{"formula": "bismuth orthoniobate (BiNbO4)", "sg": "No. 9", "xc": "DFT (r2SCAN)", "ΔE_f [eV per atom]": -2.19}
{"formula": "arsenic monofluoride (AsF)", "sg": "No. 4", "xc": "r2SCAN+rVV10", "ΔE_f [eV per atom]": -1.35}
{"formula": "ScTa6Ge", "sg": "P-1", "xc": "DFT (r2SCAN)", "ΔE_f [eV per atom]": -0.22}
{"formula": "Y2TaPdS6", "sg": "No. 11", "xc": "r2SCAN+rVV10", "ΔE_f [eV per atom]": -1.58}
{"formula": "Be2Al6O11", "sg": "No. 2", "xc": "DFT (r2SCAN)", "ΔE_f [eV per atom]": -3.17}
{"formula": "Hf4Mn5NiSi2", "sg": "No. 38", "xc": "DFT (r2SCAN)", "ΔE_f [eV per atom]": -0.46}
{"formula": "P2SI4", "sg": "No. 43", "xc": "DFT (r2SCAN)", "ΔE_f [eV per atom]": -0.10}
{"formula": "MgZn2Be2Te5", "sg": "No. 156", "xc": "r2SCAN+rVV10", "ΔE_f [eV per atom]": -0.54}
{"formula": "TlAgCd2Te3", "sg": "No. 194", "xc": "r2SCAN+rVV10", "ΔE_f [eV per atom]": -0.32}
{"formula": "GeMoO4", "sg": "P21/c", "xc": "DFT (r2SCAN)", "ΔE_f [eV per atom]": -1.90}
{"formula": "MoGa2Si", "sg": "Cmcm", "xc": "DFT (r2SCAN)", "ΔE_f [eV per atom]": -0.23}
{"formula": "Ru2AgGe", "sg": "No. 38", "xc": "DFT (r2SCAN)", "ΔE_f [eV per atom]": -0.05}
{"formula": "CsLaSn4S10", "sg": "P-1", "xc": "r2SCAN+rVV10", "ΔE_f [eV per atom]": -0.92}
{"formula": "PdS2", "sg": "C2/m", "case": "no spin", "experiment": "PdS2 (Pbca): formation enthalpy = -81.2 kJ/mol (298 K)", "xc": "r2SCAN+rVV10", "ΔE_f [eV per atom]": -0.29}
{"formula": "Ni2CuSi2", "sg": "No. 26", "xc": "DFT (r2SCAN)", "ΔE_f [eV per atom]": -0.36}
{"formula": "TiGeRuO6", "sg": "No. 7", "xc": "DFT (r2SCAN)", "ΔE_f [eV per atom]": -2.09}
{"formula": "Ti2V3P5", "sg": "No. 63", "xc": "r2SCAN+rVV10", "ΔE_f [eV per atom]": -1.00}
{"formula": "BaTaAg", "sg": "No. 164", "xc": "DFT (r2SCAN)", "ΔE_f [eV per atom]": -0.11}
{"formula": "YGaMoO6", "sg": "No. 33", "xc": "DFT (r2SCAN)", "ΔE_f [eV per atom]": -2.64}
{"formula": "CoZnPF", "sg": "No. 129", "xc": "r2SCAN+rVV10", "ΔE_f [eV per atom]": -1.03}
{"formula": "FeAgAl2", "sg": "No. 59", "xc": "DFT (r2SCAN)", "ΔE_f [eV per atom]": -0.10}
{"formula": "Mo3CoP4", "sg": "P-6m2", "xc": "r2SCAN+rVV10", "ΔE_f [eV per atom]": -0.68}
{"formula": "GdRuO4", "sg": "No. 29", "xc": "DFT (r2SCAN)", "ΔE_f [eV per atom]": -2.15}
{"formula": "La2NbO5", "sg": "C2/m", "xc": "DFT (r2SCAN)", "ΔE_f [eV per atom]": -3.43}
{"formula": "Ga2TaO3", "sg": "No. 63", "xc": "DFT (r2SCAN)", "ΔE_f [eV per atom]": -1.92}
{"formula": "Fe7B3", "sg": "No. 186", "xc": "DFT (PBEsol)", "ΔE_f [eV per atom]": -0.27}
{"formula": "CrWN2", "sg": "No. 63", "xc": "DFT (r2SCAN)", "ΔE_f [eV per atom]": -0.62}
{"formula": "trimanganese silicide (Mn3Si)", "sg": "No. 139", "experiment": "Mn3Si (cubic, Fm-3m): formation enthalpy = -110.5 kJ/mol (298 K)", "xc": "DFT (r2SCAN)", "ΔE_f [eV per atom]": -0.28}
{"formula": "InGeSb", "sg": "No. 12", "xc": "r2SCAN+rVV10", "ΔE_f [eV per atom]": 0.00}
{"formula": "GaSnTaS5", "sg": "No. 1", "case": "nonmagnetic calculation", "xc": "r2SCAN+rVV10", "ΔE_f [eV per atom]": -0.82}
{"formula": "Sc3AlN4", "sg": "No. 217", "xc": "DFT (r2SCAN)", "ΔE_f [eV per atom]": -1.91}
{"formula": "V2MnH6", "sg": "I4/mmm", "xc": "DFT (r2SCAN)", "ΔE_f [eV per atom]": -0.22}